DFT (PBEsol) gives a neutral Ge$_{\mathrm{Se}}$ center (next to 3 Ge and 3 Se) in GeSb$_{2}$Se$_{4}$ (R$\bar{3}$m) (28-atom cell, chemical potentials of the pure elements) (remark: doubtful) a formation energy of 0.15 eV.

DFT (PBEsol) gives a neutral Al$_{\mathrm{i}}$ center in BaCaAl$_{4}$ (Pmmm) (24-atom cell, chemical potentials of the pure elements) (remark: doubtful: it includes the strain energy of another functional's geometry) a formation energy of -0.08 eV.

DFT (PBEsol) gives a neutral Vac$_{\mathrm{Ga}}$ center in In$_{2}$GaAs$_{3}$ (I$\bar{4}$m2) (30-atom cell, chemical potentials of the pure elements) a formation energy of 3.22 eV.

r2SCAN meta-GGA gives a neutral Se$_{\mathrm{i}}$ center in Mg$_{2}$Cd$_{3}$Hg$_{3}$Se$_{8}$ (P222) (32-atom cell, chemical potentials of the pure elements) (remark: doubtful: it includes the strain energy of another functional's geometry) a formation energy of 1.12 eV.

SevenNet-0 (machine-learned potential) predicts that a neutral Si vacancy (next to 4 Si and 4 Zr) in ZrSi2 (Cmcm) (54-atom cell, Si-rich) has a formation energy of 1.60 eV.

r2SCAN+SOC predicts that a neutral Hf$_{\mathrm{Zr}}$ center in HfZr$_{2}$Ti$_{2}$N$_{5}$ (C2/m) (30-atom cell, chemical potentials of the pure elements) (remark: doubtful: it includes the strain energy of another functional's geometry) has a formation energy of 0.01 eV.

r2SCAN meta-GGA gives a neutral Vac$_{\mathrm{Sn}}$ center (site 3 of 3) in Sn$_{3}$GeO$_{8}$ (Pmmm) (24-atom cell, chemical potentials of the pure elements) (remark: doubtful: it includes the strain energy of another functional's geometry) a formation energy of 13.49 eV.

DFT (PBEsol) predicts that a neutral Vac$_{\mathrm{Sn}}$ center in GeSiCSn (P3m1) (36-atom cell, chemical potentials of the pure elements) (remark: doubtful: it includes the strain energy of another functional's geometry) has a formation energy of 3.33 eV.

WC predicts that a neutral Al$_{\mathrm{Si}}$ center in SiAl$_{2}$ (P$\bar{3}$m1) (Al-rich environment, 27 atoms per supercell) has a formation energy of -0.11 eV.

DFT (PBEsol) gives a neutral Vac$_{\mathrm{B}}$ center (site 2 of 3) in MoB$_{2}$ (P6$_{3}$/mmc) (B-rich environment, 48 atoms per supercell) a formation energy of 0.50 eV.

MACE-MPA-0+D3(BJ) (machine-learned potential) predicts that a neutral Vac$_{\mathrm{Al}}$ center in GaAlAsSb (R3m) (+0.8% biaxial epitaxial strain on (0001) (ordered-phase indexing), 28-atom simulation cell, elemental phases as reference) has a formation energy of 2.04 eV.

MACE-MPA-0 (machine-learned potential) predicts that a neutral Be-on-Zn antisite in BeZnS2 (P3m1) (under -3% of biaxial strain in the (0001) plane, 36-atom cell, from the pure elements) has a formation energy of -0.91 eV.

DFT (PBE) predicts that a neutral Ga$_{\mathrm{La}}$ center in LaYAlGaO$_{6}$ (R3) (40-atom cell, chemical potentials of the pure elements) has a formation energy of 5.99 eV.

r2SCAN+rVV10 gives a neutral Cu$_{\mathrm{i}}$ center in MgSnSb$_{2}$ (R3m) (28-atom cell, chemical potentials of the pure elements) (remark: doubtful: it includes the strain energy of another functional's geometry) a formation energy of 0.24 eV.

DFT (PBEsol) predicts that a neutral Vac$_{\mathrm{N}}$ center (site 8 of 8) in Ge$_{2}$SiN$_{4}$ (Pm) (28-atom cell, chemical potentials of the pure elements) has a formation energy of 2.50 eV.

DFT-LDA gives a neutral In$_{\mathrm{Y}}$ center (site 3 of 3) in Y$_{3}$Sc$_{2}$InN$_{6}$ (Pmm2) (24-atom cell, chemical potentials of the pure elements) (remark: doubtful: it includes the strain energy of another functional's geometry) a formation energy of 4.25 eV.

r2SCAN+D3(BJ) predicts that a neutral Vac$_{\mathrm{O}}$ center (next to 1 Mg and 3 Zn) in MgZnO$_{2}$ (Ima2) (32-atom cell, chemical potentials of the pure elements) (remark: doubtful: it includes the strain energy of another functional's geometry) has a formation energy of 4.84 eV.

r2SCAN meta-GGA predicts that a neutral K vacancy in K2TaNbO6 (P4/mmm) (30-atom cell, from the pure elements) (remark: doubtful: it includes the strain energy of another functional's geometry) has a formation energy of 5.00 eV.

DFT (PBEsol) predicts that a neutral Vac$_{\mathrm{Al}}$ center in Ba$_{2}$AlTaO$_{6}$ (Fm$\bar{3}$m) (40-atom cell, chemical potentials of the pure elements) has a formation energy of 12.23 eV.

AM05 predicts that a neutral Nb-on-Al antisite (site 5 of 6) in TiTa2NbAl12 (Pmmm) (32-atom cell, from the pure elements) (remark: doubtful: it includes the strain energy of another functional's geometry) has a formation energy of 0.84 eV.

SCAN gives a neutral Vac$_{\mathrm{Si}}$ center in orthorhombic PtSi (Si-rich environment, 32 atoms per supercell) (remark: doubtful: it includes the strain energy of another functional's geometry) a formation energy of 1.06 eV.

DFT (PBE) predicts that a neutral Vac$_{\mathrm{Mo}}$ center in TaMoN$_{2}$ (P$\bar{6}$m2) (36-atom cell, chemical potentials of the pure elements) (remark: doubtful: it includes the strain energy of another functional's geometry) has a formation energy of -1.34 eV.

DFT (PBEsol) predicts that a neutral Vac$_{\mathrm{Sc}}$ center (site 2 of 2) in Sc$_{2}$GaAlS$_{6}$ (R3) (30-atom cell, chemical potentials of the pure elements) has a formation energy of 8.30 eV.

MS2 gives a neutral Vac$_{\mathrm{W}}$ center in WGeSi (I4mm) (27-atom cell, chemical potentials of the pure elements) (remark: doubtful: it includes the strain energy of another functional's geometry) a formation energy of 2.46 eV.

PET-OMat-S (machine-learned potential) gives a neutral Al$_{\mathrm{In}}$ center in InAlPSb (P3m1) (36-atom cell, chemical potentials of the pure elements) a formation energy of -0.34 eV.

PET-OMAD-S (machine-learned potential) gives a neutral Sn$_{\mathrm{i}}$ center in SnCdTe$_{2}$ (R$\bar{3}$m) (28-atom cell, chemical potentials of the pure elements) a formation energy of 1.45 eV.

DFT (PBEsol) gives a neutral Au$_{\mathrm{P}}$ center (next to 1 Au and 3 Tl) in TlAuP$_{2}$ (R3m) (28-atom cell, chemical potentials of the pure elements) a formation energy of -0.03 eV.

PBE+D3(BJ) predicts that a neutral Zn interstitial in MgZn2O3 (P3m1) (under +0.75% of biaxial strain in the (0001) plane ({111} on the underlying cubic axes), 24-atom cell, from the pure elements) (remark: doubtful: it includes the strain energy of another functional's geometry) has a formation energy of 3.73 eV.

DFT-LDA gives a neutral Vac$_{\mathrm{N}}$ center (site 3 of 4) in Ti$_{2}$NbN$_{3}$ (P$\bar{1}$) (24-atom cell, chemical potentials of the pure elements) a formation energy of 2.85 eV.

DFT (PBE) gives a neutral N$_{\mathrm{i}}$ center in rhombohedral Sb (R$\bar{3}$m) ((0001) biaxial strain ε = -2%, 32-atom cell, relative to the pure elements) (remark: doubtful: it includes the strain energy of another functional's geometry) a formation energy of 2.31 eV.

r2SCAN meta-GGA gives a neutral Cu$_{\mathrm{i}}$ center in SiGe$_{5}$N$_{8}$ (Pm) (28-atom cell, chemical potentials of the pure elements) a formation energy of 3.72 eV.

DFT (PBEsol) predicts that a neutral Ni-on-Se antisite in hexagonal NiSe (P63/mmc) (32-atom cell, Ni-rich) has a formation energy of 0.98 eV.